Computed values

[PET-OMAD-S (machine-learned potential)] intermetallic CaYRhGa [Amm2, No. 38], (010) slab, 6.0 Å film: surface energy σ = 0.9 J/m²
[WC] ScSi (scandium monosilicide) [Pnma, No. 62], (001) slab, 7.9 Å film (remark: doubtful: it includes the strain energy of another functional's geometry): surface energy σ = 1.9 J/m²
[HISS] calcium silver germanide CaAgGe2 [Pnma, No. 62], (110) slab, 9.2 Å film (remark: doubtful: it includes the strain energy of another functional's geometry): surface energy σ = 0.9 J/m²
[PBEsol] calcium scandium hafnium arsenide Ca3Sc2HfAs6 [C2/m, No. 12], (010) slab, 17.7 Å film: surface energy σ = 0.9 J/m²
[PBEsol] cadmium mercury sulfide Cd2HgS3 [Cmc21, No. 36], (010) slab, 10.8 Å film: surface energy σ = 0.3 J/m²
[HSE06] intermetallic Ca3PtGa3Sn2 [P-62m, No. 189], (10-10) slab, 18.7 Å film (remark: doubtful: it includes the strain energy of another functional's geometry): surface energy σ = 0.8 J/m²
[r2SCAN] tantalum tungsten nitride TaWN [P4/nmm, No. 129], (100) slab, 9.2 Å film: surface energy σ = 3.6 J/m²
[HSE06] intermetallic Ta2Nb7 [C2/m, No. 12], (010) slab, 7.0 Å film (remark: doubtful: it includes the strain energy of another functional's geometry): surface energy σ = 2.4 J/m²
[optB88-vdW] barium magnesium aluminum silicide BaMgAl2Si [Imm2, No. 44], (100) slab, 9.0 Å film (remark: doubtful: it includes the strain energy of another functional's geometry): surface energy σ = 0.8 J/m²
[HSE06] Hf3Zr2CN4 [I4/mmm, No. 139], (110) slab, 6.8 Å film (remark: doubtful: it includes the strain energy of another functional's geometry): surface energy σ = 1.5 J/m²
[r2SCAN] hafnium iron germanide HfFeGe [I4/mmm, No. 139], (100) slab, 5.6 Å film (remark: doubtful: it includes the strain energy of another functional's geometry): surface energy σ = 2.4 J/m²
[HISS] Hf4BiAsP2 [P-6m2, No. 187], (11-20) slab, 7.5 Å film (remark: doubtful: it includes the strain energy of another functional's geometry): surface energy σ = 1.7 J/m²
[MACE-MPA-0+D3(BJ) (machine-learned potential)] barium lutetium oxide Ba3Lu2O6 [I4/mmm, No. 139], (101) slab, 12.6 Å film: surface energy σ = 0.9 J/m²
[PET-MAD-S 1.6 (machine-learned potential)] ordered Ga0.6Al0.4P0.2As0.8 [Cm, No. 8], (010) slab, 4.0 Å film: surface energy σ = 0.6 J/m²
[HISS+SOC] delta-platinum dibismuthide, (110) slab, 8.6 Å film (remark: doubtful: it includes the strain energy of another functional's geometry): surface energy σ = 0.7 J/m²
[PBEsol] Sc2NiAg [P4/mmm], (110) surface, 6.7 Å film: surface energy σ = 1.3 J/m²